Calculated properties

GaBNP (P-6m2, no. 187)
functional: r2SCAN+D3(BJ)
calculated minimum direct band gap: 0.641 eV

TiSnS4 (P-3m1), +0.8% biaxial strain in the (0001) plane
functional: HSE06
calculated minimum direct band gap: 1.194 eV

cesium lead chloride (CsPbCl3) (R3m, no. 160), +0.5% biaxial strain parallel to (0001)
functional: AM05
calculated minimum direct band gap: 1.894 eV

Hf2SnSiO8 (I-4m2, no. 119)
functional: B3LYP
calculated minimum direct band gap: 5.622 eV

WMo3S8 (P-6m2)
functional: PBE+D3(BJ)
calculated minimum direct band gap: 1.580 eV

gallium aluminum nitride Ga5AlN6 (R3, no. 146)
functional: LDA
calculated minimum direct band gap: 2.411 eV

barium aluminum tantalate (Ba2AlTaO6) (P4/mmm, no. 123)
functional: HSE06@PBE
calculated minimum direct band gap: 3.160 eV

lutetium tantalate (LuTaO4) (P-4m2, no. 115)
functional: HSE06
calculated minimum direct band gap: 4.249 eV

magnesium zinc telluride MgZnTe2 (P3m1, no. 156), +2.4% biaxial strain parallel to (0001)
functional: GLLB-SC
calculated minimum direct band gap: 2.128 eV

wurtzite ZnS (P63mc), started as wurtzite
functional: PBE
calculated minimum direct band gap: 2.079 eV
experimental value: band gap = 3.91 eV (2H, 2 K, gap at Gamma)

Al3P2As (P3m1), +0.75% biaxial strain in the (10-10) plane
functional: PBEsol
calculated minimum direct band gap: 2.286 eV

potassium copper chromium oxide K3CuCr2O8 (P-3m1, no. 164), with the lattice vectors of K3NaCr2O8
functional: HSE06
calculated minimum direct band gap: 2.364 eV

Al4PSbAs2 (I-4)
functional: GW (G0W0 from PBE)
calculated minimum direct band gap: 1.750 eV

cadmium hafnium tin oxide Cd2HfSnO6 (P4/m, no. 83)
functional: mBJ
calculated minimum direct band gap: 3.332 eV

zinc-blende gallium phosphide (F-43m, no. 216), biaxially strained by +2.4% in the (001) plane, cell otherwise fixed
functional: GW (G0W0 from PBE)
calculated minimum direct band gap: 1.918 eV
experimental value: unstrained GaP (zincblende, F-43m): smallest direct gap = 2.78 eV (300 K)

LuScSi2O7 (C2)
functional: PBEsol
calculated minimum direct band gap: 4.814 eV